We ran SG4 on Pt2Pb3Se2Te3 [R3m] and found that its N(E) within ~0.2 eV of E_F is 0.420 states/eV per atom. When trigonal Hf2TaSe4Te2 [P3m1, #156] is calculated with r²SCAN+D3(BJ)-ATM, the N(E) within ~0.2 eV of E_F is 0.346 states/eV per atom.